crystal & space group & system & functional & remark & substitution energy [eV] \\
\hline
calcium metavanadate & C2/m & W substituting for vanadium, 1 of 6 replaced & DFT-HSE06 & doubtful: it includes the strain energy of another functional's geometry & 1.86 \\